interface between Cr(110) and Si-ended La₂SiO₅(010) (X1 oxyorthosilicate structure) / r2SCAN+rVV10 (remark: the interface didn't stay intact) / interfacial spacing d: 1.26 Å
Zr(101̄0) on MgAl₂C₂(101̄1) / r2SCAN+rVV10 / shortest film–substrate distance: 2.34 Å / interface dipole: 0.92 eV
CrB(010) on SrBiO₃(010) / r2SCAN+rVV10 / shortest film–substrate distance: 1.69 Å / interface dipole: -0.18 eV
YCu₅(101̄0)/CaCO₃(101̄4) / r2SCAN+rVV10 with HSE06 band edges (remark: this method failed a lab check: a barrier's change between two metals on one substrate) / Schottky barrier Φn: 2.70 eV / Schottky barrier Φp: 4.43 eV
Si(001) with an ErAu overlayer / r2SCAN with HSE06 band edges (remark: this method failed its lab check; 4f levels left out) / Schottky barrier Φn: 0.11 eV / Schottky barrier Φp: 1.01 eV
interface between Cr(110) and SiO₂(001) (α-cristobalite structure) / r2SCAN+rVV10 / interfacial spacing d: 1.37 Å
Si(111) with a RhO₂ overlayer / r2SCAN with HSE06 band edges (remark: this method failed its lab check) / Schottky barrier Φn: 0.42 eV / Schottky barrier Φp: 0.70 eV
Si(110) with a PtGa₂ overlayer / r²SCAN / interface energy E_int: 0.80 J/m^2
I4/mcm Hf2Si(101) on P43212 ZnP2(001) / r2SCAN+rVV10 (remark: this method failed a lab check: work of separation) / work of separation: 2.22 J/m^2
interface between Cu(111) and Mg₂SiO₄(100) (olivine structure) / r2SCAN+rVV10 (remark: this method failed a lab check: a work of adhesion's change between two substrates) / work of separation: 0.84 J/m^2 / work of adhesion (limited to the metal's work of cohesion): 0.84 J/m^2 / Young's contact angle: 123 deg
Cu₂CdGeTe₄(001) covered by SnF₄(001) / r2SCAN+rVV10 with HSE06 band edges / VBM of SnF₄ relative to Cu₂CdGeTe₄: -5.98 eV / CBM of SnF₄ relative to Cu₂CdGeTe₄: -0.96 eV
interface between Nb(110) and Ta₂Si(112) (CuAl2 structure) / r2SCAN+rVV10 / work of separation: 4.23 J/m^2 / work of adhesion (limited to the metal's work of cohesion): 4.23 J/m^2 / Young's contact angle: 45 deg / interfacial spacing d: 1.92 Å
ZrSi₂(001)/SrNb₆O₁₆(010) / r2SCAN+rVV10 with HSE06 band edges (remark: this method failed a lab check: a barrier's change between two metals on one substrate) / Schottky barrier Φn: -0.02 eV / Schottky barrier Φp: 3.16 eV
crystalline HfW on amorphous Al2O3 with 7 O/nm² between them / r²SCAN (remark: a learned potential made the glass; this method failed its lab check) / EWF: 3.959 eV
AlGaN₂(0001) with a TiSb overlayer / r2SCAN with HSE06 band edges (remark: this method failed its lab check) / Schottky barrier Φn: 0.83 eV / Schottky barrier Φp: 3.36 eV
YCuS₂(100) on GaSb(100) / r2SCAN+rVV10 / shortest film–substrate distance: 2.34 Å
SiGe(110) with a Sr₅Ge₃ overlayer / r2SCAN with HSE06 band edges / Schottky barrier Φn: 0.65 eV / Schottky barrier Φp: 0.39 eV
MoP(0001) on VRh₃(111) / r2SCAN+rVV10 / work of separation: 5.39 J/m^2 / shortest film–substrate distance: 2.47 Å / contact potential difference Φ(MoP) − Φ(VRh₃): -0.86 eV
In2Se3-tet/PtS₂ bilayer / r2SCAN+rVV10 with HSE06 band edges / CBM of In₂Se₃-tet relative to PtS₂: 0.248 eV
Ba₀.₅Ca₀.₅Zr₀.₇₅Ti₀.₂₅O₃/LaₓY₁₋ₓLuO₃ (x = 0.5) heterojunction grown on PrScO₃(001) / a dielectric-dependent hybrid+SOC / VBM of Ba₀.₅Ca₀.₅Zr₀.₇₅Ti₀.₂₅O₃ relative to La₀.₅Y₀.₅LuO₃: -0.602 eV / calculated band gap of Ba₀.₅Ca₀.₅Zr₀.₇₅Ti₀.₂₅O₃: 4.593 eV / calculated band gap of La₀.₅Y₀.₅LuO₃: 6.447 eV
La5Si3 on Si(111), with segregated Se / r²SCAN / interface energy E_int: -0.82 J/m^2
Sc(0001)–1L MoSe₂ interface / r2SCAN+rVV10 with HSE06 band edges (remark: this method failed a lab check: a barrier's change between two contacts, against spectra) / Schottky barrier Φn: 0.573 eV / Schottky barrier Φp: 1.233 eV
interface between Cu(001) and Sb₂O₃(100) (valentinite structure) / r2SCAN+rVV10 / interfacial spacing d: 2.27 Å
interface between Mo(110) and Ta₃N₅(110) (pseudobrookite structure) / r2SCAN+rVV10 with HSE06 band edges / Schottky barrier Φn: 0.28 eV